Simulation summary

Calculations on C16H19BrO3 (P-1) with r2SCAN+rVV10 shifted to the HSE06 gap yield a lowest photon energy with direct absorption coefficient α_dir ≥ 1 μm⁻¹ of 4.60 eV, a calculated absorption threshold measured from the band-gap energy of 0.12 eV, a lowest photon energy with direct absorption coefficient α_dir ≥ 10 μm⁻¹ of 4.67 eV, an absorption coefficient at 589 nm from direct transitions of 0.00 per μm and an ideal solar cell efficiency for a 0.5 μm thick absorber with direct absorption only of 0.0 %.